Calculated properties

Formula  Space group  Case  Theory  Lowest optical-branch frequency at the BZ center (negative for an imaginary mode) [cm-1]
S2 Sn1  -  nanosheet, under an in-plane biaxial strain of +4.5%  PBEsol+D3(BJ)  192.9
Hg3 S1 Se1 Te1  P3m1, no. 156  -  PET-OMat-S (machine-learned potential)  15.86